First-principles data

Compound & Space group & Functional & Remark & Formation enthalpy [eV atom⁻¹] \\
\hline
hexagonal titanium niobium nitride TiNb$_2$N$_3$ & P6$_3$/mmc & LDA & doubtful: it includes the strain energy of another functional's geometry & -1.95 \\
rhombohedral Ta$_4$Ge$_3$Sn & R3m & PBEsol & - & 0.18 \\
Ag2SnSSe2 & Cmc21 & PET-OMat-S (machine-learned potential) & - & -0.24 \\
LiScTe2 & P-3m1 & PET-OMAD-S (machine-learned potential) & - & -1.21 \\